Calculated properties

ScMgIn in P3m1, compare: mixture | LDA | DFT-LDA atomic volume: 20.70 Å³/atom | LDA formation energy: -0.347 eV atom⁻¹
HgIn2S4 in Fd-3m | r²SCAN+rVV10 | net spin moment: 0.00 Bohr magnetons per atom
UO in R-3m | r²SCAN+U | shear modulus μ: 67 GPa | tensile modulus: 170 GPa
Ba2MnTeO6 in Fm-3m | r²SCAN+U | D_calc: 6.59 g/cm³ | E_compound − E_competing phases: -51 meV per atom